amorphous indium gallium oxide with an atomic In:Ga ratio of 1:1, In atom (with a share of the trapped electrons; neighbours O at 2.05, 2.23, 2.31 and 2.41 Å; nearest metal In at 2.70 Å; 3.71 Å from the defect) at interstitial H (charge -1; as a hydroxyl; nearest metals Ga at 2.3 Å, Ga at 2.6 Å, In at 2.6 Å, In at 2.9 Å and Ga at 3.1 Å); r2SCAN ΔSCF (remark: not checked against measurements; a learned potential made the glass; metals trap two of the electrons, and in HSE06 such forms are almost never as stable as charge +1; includes a lasting rearrangement of the glass; without the cell's charged background, about 0.2 eV higher per unit of positive charge); In 3d BE shift vs. mean In BE of the defect-free film: -0.28 eV
an extra In atom in amorphous Zn2SiO4, charge +1, Fermi level at mid-gap, mean over cells' lowest sites; r²SCAN (remark: not checked against measurements; a learned potential made the glass); solution energy relative to bulk In: -0.32 eV; solution energy referenced to the isolated In atom: -2.72 eV
(110)-oriented rock-salt MgO/ZnO superlattice, 3 and 1 cation planes in turn, stress-free, space group Pmmm, pseudocubic axes a ≤ b, single domain at 0 K and fixed strain; GGA-PBEsol (remark: not checked against measurements; r2SCAN+rVV10 misses the rise in permittivity seen in real (Be,Mg)O films); average static permittivity ⟨ε_s⟩: 12.9; static dielectric constant along the stacking direction: 12.3; static relative permittivity along the a axis: 13.0; static relative permittivity along the b axis: 13.0; total (ionic + electronic) dielectric constant in the c direction: 12.7
corundum (Al₂O₃), pair made of hydrogen at an interstitial site and zirconium replacing aluminum (Hᵢ–Zr(Al)), charge -1, spin 1/2, about C1 symmetry, nucleus: Al with 6 O at 1.85 to 2.01 Å, 3.44 Å from the atom with the most spin; DD-PBE0 on HSE06 geometries (remark: the isotropic part lacks core polarization); ²⁷Al isotropic hyperfine coupling constant: 15.3 MHz; ²⁷Al dipolar hyperfine coupling b (A_∥ = a_iso + 2b): 0.90 MHz
wurtzite GaN [P6₃mc, No. 186], pair made of the gallium vacancy and phosphorus replacing nitrogen (V(Ga)–P(N)), spin-polarized, total moment 1 μB at charge state 0 and 0 μB at charge state -1; r²SCAN (remark: the same atoms are lower as another defect; it has rearranged away from the named sites; one charge would lose its carrier to a band; the carrier changes its orbital on the way; a real capture probably passes through an excited state; one vibration describes it poorly; from an extrapolated curve; such barriers missed their lab check, and real ones can be far lower); E_b (Marcus), electron capture, q = 0: 0.74 eV; Marcus hole-capture barrier, q = -1: 0.02 eV
WC-type TaN, pair made of the nitrogen vacancy and sulfur replacing nitrogen (V(N)–S(N)), most stable configuration on the diffusion path; RPBE (remark: a rival form or path lies close; not checked against measurements); relaxation volume ΔV_rel: 9.6 Å^3
amorphous indium gallium oxide with an atomic In:Ga ratio of 1:2, O atom (bonded to 1 In and 2 Ga; 2.63 Å from the defect) at interstitial H (charge -1; as a hydroxyl; nearest metals Ga at 2.5 Å, Ga at 2.6 Å, In at 2.8 Å, In at 3.0 Å and In at 3.1 Å); r²SCAN (remark: not checked against measurements; a learned potential made the glass; metals trap two of the electrons, and in HSE06 such forms are almost never as stable as charge +1; includes a lasting rearrangement of the glass; without the cell's charged background, about 0.2 eV higher per unit of positive charge; with the core hole its sign may differ); initial-state O 1s core-level shift (CLS) from the mean O binding energy in the defect-free film: 0.27 eV; O 1s BE shift (initial state only, same atom, defective minus pristine): 0.00 eV
Si nitride Si-N scission by HF (Si(NH₂)₂(OH)-NHSiH₃ cluster, aqueous phase), associative attack at 1 molar etchant, with 4 more water molecules included explicitly; r2SCAN-D4/SMD//B3LYP-D4 (remark: this method missed its lab check); ΔG(INT3, adduct) vs. separated reactants at 25 °C: -18.6 kJ/mol; fourth transition-state free energy with respect to infinitely separated reactants (silicon–nitrogen bond cleavage, 25 °C): -11.1 kJ/mol; ΔG of the product complex vs. separated reactants (25 °C): -78.0 kJ/mol
a-In–Ga–Zn–O with cation ratio In:Ga:Zn = 2:1:3, O atom (bonded to 3 In and 1 Zn; 2.68 Å from the defect) at interstitial H (charge -1; as H on metal; nearest metals In at 1.8 Å, Ga at 1.9 Å, Zn at 2.5 Å, Zn at 3.2 Å and In at 3.3 Å); HSE06 on r2SCAN geometries (remark: such values missed their lab check; a learned potential made the glass; usually not the lowest form at this charge; includes a lasting rearrangement of the glass; the sign means little, as η is near 1); ¹⁷O NMR quadrupolar coupling parameter C_Q: -3.18 MHz
amorphous Ga2O3, O atom (bonded to 3 Ga; 3.53 Å from the defect) at interstitial H (charge +1; as a hydroxyl; nearest metals Ga at 2.4 Å, Ga at 2.7 Å, Ga at 3.1 Å, Ga at 3.3 Å and Ga at 3.3 Å); r²SCAN (remark: such values missed their lab check; a learned potential made the glass); ¹⁷O NMR quadrupolar coupling parameter C_Q: 6.43 MHz; electric field gradient asymmetry parameter: 0.25
Ir(cyclo[CCH₂CH₂CHCHCH₂CH₂CH])(MeCp)* → Ir(MeCp)* + cyclo[CCH₂CH₂CHCHCH₂CH₂CH]* on Ir(100); RPBE//rev-vdW-DF2 (remark: an adsorbate's ring lies on the surface, and has nearly left its metal; a much lower path may exist; no saddle, and the path may rise further); proposed-path barrier height above the adsorbed initial state: 0.98 eV
a-In–Ga–Zn–O with cation ratio In:Ga:Zn = 1:1:2, Zn atom (bonded to 4 O at 1.90 to 2.03 Å) (the higher in coupling of 2 such), no defects, quench #8; HSE06 on r2SCAN geometries (remark: such values missed their lab check; a learned potential made the glass); ⁶⁷Zn NQCC (C_Q): -18.5 MHz
β-Si₃N₄(0001) with surface densities of 6.0 nm⁻² for NH₂ and 6.0 nm⁻² for NH, band of the antisymmetric N-H stretch of weakly hydrogen-bonded NH2 bonded to Si (one mode per cell) at the reacting site after the step N-H* + Si(nPr)(OMe)3 → N-Si(nPr)(OMe)2* + MeOH, cell area 1.5 nm²; rev-vdW-DF2 (remark: the product may have lower forms); average interatomic distance in the bonds that stretch: 1.021 Å
excess bromine atom in a-Ta₂N, in one cell, at the highest saddle of the easiest endless path, with nearby atoms Ta 2.53, Ta 2.59, Ta 2.61, Ta 2.64, Ta 2.72, Ta 2.78, Ta 2.84 Å away, without zero-point energy; RPBE on rescaled r2SCAN geometries (remark: not checked against measurements; a cell of the glass isn't fully settled; the settled glass's own saddles weren't calculated, which makes the barrier unsure; a most stable site has a host atom moved to another place, and a lower one may have been missed; for H in metallic glasses such barriers are mostly above the measured ones; a learned potential made the glass); activation barrier for diffusion: 3.39 eV
near-interface trivalent germanium (two Ge back bonds, one O back bond), Al₂O₃ on Ge(001), 0.9 Å into the Ge from interface 1, the upper (001) face of Ge against Al2O3, total charge 0, reaction: Ge• + HF → Ge-F + H; HISS (remark: one path at one site in one model; the released atom ends up bonded, not free; the products have a lower arrangement; not checked against measurements); activation energy for the reverse reaction, E_a,r: 1.19 eV
SiH₄ on MnP-type RhSi(011) (axes b < a < c), Si termination, precovered with 12.6 Si per nm², surface cell area 1.58 nm²; RPBE//rev-vdW-DF2 (remark: the same calculation in rev-vdW-DF2 missed its lab check on clean surfaces; the search may have missed a lower arrangement of the layer; it binds differently on the clean surface); ΔE_ads relative to the clean surface (positive = weaker adsorption): -0.01 eV
C [Fd-3m], Ag on C's site, net spin 2 μB at charge -1 and 1 μB at charge -2; r²SCAN (remark: the spin is unsure; such values missed their lab check); reorganization energy in charge state -1, from the optimized geometry of charge state -2: 0.10 eV; electron–phonon coupling strength (Huang–Rhys factor) in charge state -1, from the geometry of charge state -2: 2.7; effective mode energy in charge state -1, one-dimensional -1/-2 configuration coordinate: 39 meV; reorganization energy in charge state -2, from the optimized geometry of charge state -1: 0.10 eV; electron–phonon coupling strength (Huang–Rhys factor) in charge state -2, from the geometry of charge state -1: 2.5; effective mode energy in charge state -2, one-dimensional -1/-2 configuration coordinate: 40 meV
bare Pt(111) surface, surface Pt atom (bonded to H and 9 Pt; level with the adsorbate-free surface's top heavy atom; one of 3 alike) beside the adsorbed product of the step SiHMe3 → SiMe3* + H*, adsorbed at a surface density of 0.94 × 10¹⁴ per cm²; r2SCAN+rVV10 (remark: the program warned about the relaxation's electronic state; the product may have lower forms); platinum–hydrogen bond length: 1.86 Å; shortest Pt–Pt bond: 2.75 Å; upper end of the Pt–Pt bond-length range: 2.85 Å
hexagonal SiC [P6₃mc, No. 186], O_C at a triple Shockley stacking fault (3SSF) of type (5,3) on (0001), 4H polytype, Zhdanov stacking sequence running towards the silicon face, in the 0 charge state; PBEsol on rescaled r2SCAN geometries (VASP) (remark: not checked against measurements; a lower structure may be missing); segregation energy E_seg from a cubic site in the bulk to the site nearest the stacking-fault plane (negative values indicate attraction): -0.382 eV; segregation energy at the most favorable site near the fault (relative to the bulk cubic site, negative if bound): -0.644 eV
aqueous conversion of [Bi(C2H8N2)(OH)(H2O)4]²⁺ (distorted pentagonal bipyramidal, singlet, ligand bound by 2 amine N) to [Bi(C2H8N2)(OH)(H2O)2]²⁺ (square pyramidal, singlet, ligand bound by 2 amine N), balanced by liquid water; ligand, in any protonation state: ethylenediamine; PBE0-D3(BJ)/SMD//B3LYP-D4 with no outer waters (remark: not checked against measurements); change in standard Gibbs free energy at 25 °C: -16.6 kJ/mol
gaseous Y(OEt)3⁺, doublet, cation of: triethoxoyttrium; ωB97X-D3(BJ); ZPE correction: 5.659 eV
3C-SiC (F-43m) with Ti on 6.25% of the C sites (3.0×10²¹ cm⁻³), periodic array of neutral dopants, at the undoped r2SCAN lattice, site symmetry 3m, no spin-orbit coupling; TASK on r2SCAN geometries (remark: not checked against measurements); number of free carriers per dopant atom in the host bands: 0.00
isolated slab with 6 metal-atom layers built from bulk P42/nmc ZrO₂ in the (101) orientation, indexed on a 3.6 × 3.6 × 5.2 Å cell, with 2 H2O taken up on each face, doped with 1 Sr for Zr and 1 O vacancy per 45 Å² cell, dopants in the outermost cation layer; r2SCAN on r2SCAN+rVV10 geometries (remark: not checked against measurements; sensitive to the arrangement of H); change in the vacuum level difference across the slab relative to the undoped slab (surface closer to the dopants minus surface farther away): -1.14 eV
amorphous WO3, reaction W-O + HBr → W-Br + H-O of one molecule with one W-O bond, at one 1.91 Å bond picked as typical, with the attacked W bonded to 5 O, and the leaving O to 2 W at an angle of 108° to the bond; transition-state theory on r2SCAN+rVV10 (remark: not checked against measurements; a learned potential made the glass; its cells are open ones, with large voids; the attacked bond doesn't fully break; no tunnelling or back reaction); log10 of the pre-exponential factor in s⁻¹ at 25 °C, including the zero-point contribution: 13.1; log10 of the pre-exponential factor in s⁻¹ at 400 °C, including the zero-point contribution: 12.8; log10 of the pre-exponential factor in s⁻¹ at 900 °C, including the zero-point contribution: 12.7
Mn_4 cluster on uncovered β-Mo₂N(001), minimum-energy configuration found, non-reacted with the surface; r2SCAN+rVV10 (remark: this method missed its lab check; the slab's magnetism may be an artefact; a cluster changed between flat and heaped in this method; its magnetic state differs between methods); cluster binding energy per atom vs. separated adatoms on the surface (positive = bound): 0.42 eV; average binding energy per atom of the supported cluster, free-atom reference (positive = bound): 3.27 eV; E_frag (2 + 2 atoms, fragments adsorbed): 1.03 eV
Aurivillius-phase SrBi₂Ta₂O₉ [Cmc2₁, No. 36], cerium replacing tantalum (Ce(Ta)), Δμ_i = 0 for all elements, relative to the elemental phases; rev-vdW-DF2 with HSE06 band edges (remark: not checked against measurements); formation energy with the Fermi level at midgap: 1.40 eV; defect charge state q (E_F at midgap): -1 e
B-Ta₂O₅ [C2/c, No. 15], arsenic replacing oxygen (As(O)), 8f position, CN = 2 (Ta), average neighbour distance 1.92 Å; r²SCAN; shortest As–O separation, defect charge +7: 1.79 Å; Δr(As) from the lattice site, q = +7: 2.11 Å
initially bare tetragonal SrTiO3(001), TiO2-ended, after replacing 7.4 O per nm² by 2 Cl each, 1.21 nm² cell; r2SCAN+rVV10 (remark: a rebuilt layer, which a real surface needn't reach); q_Ti from Bader analysis before modification, averaged over surface Ti that will bond to 1 added Cl: 2.31 e; final-state mean Bader charge of surface titanium bonded to 1 added Cl: 2.28 e; mean d(Ti–O) of intact back bonds, pre-modification, surface Ti receiving 1 added Cl: 1.931 Å; mean Ti–O back-bond length after modification, intact back bonds of surface Ti bonded to 1 added Cl: 1.906 Å
Ti2CN [I41/amd], Ni migration by the vacancy mechanism, an ordered alloy, on Ti's site, paired with a vacancy of Ti; optB86b-vdW on r2SCAN geometries (remark: not checked against measurements); solute–vacancy binding energy (positive = attractive): 0.15 eV
gaseous Mo(O2CH)2, name: bis(formato)molybdenum; binary-encounter-Bethe (BEB) theory on G0W0 levels//ωB97X-D3(BJ) (remark: not checked against measurements); maximum total electron ionization cross section σ_max: 15.6 Å²; E(σ_max) for electron-impact ionization: 88 eV
a shorted capacitor of polar (Pca21) Hf0.5Zr0.5O2 (001) between Ta-ended TaN(111) electrodes, 8 cation planes thick, ordered alloy, rock-salt TaN strained to fit the film, abrupt single-domain model, polarization counted from cubic fluorite, with 1/2 H added for each outermost cation at its top interface, polarized away from the top interface; r2SCAN+rVV10 (remark: not checked against measurements); zero-field P_z of the mid-film structure (cubic fluorite reference): 62.5 μC cm⁻²; displacement field D in the middle of the film: 64.9 μC cm⁻²; out-of-plane strain at the film center relative to bulk with the same in-plane lattice parameters: -0.4 %; bulk ⟨Δz⟩ (mean out-of-plane polar cation–anion offset): 0.29 Å
amorphous Si₄₀O₇₀ cell representing SiOₓ at x = 1.75, one He atom, at the minimum-energy site of one simulation cell, centre 3.16 Å from the closest atom of the guest-free glass, closest contact He···O = 3.15 Å; r2SCAN+rVV10 (remark: not checked against measurements; the glass is a bond-switching model); incorporation energy E_inc (free-gas reference, negative means bound): -0.04 eV; zero-point energy (ZPE) contribution to the energy of solution: 0.01 eV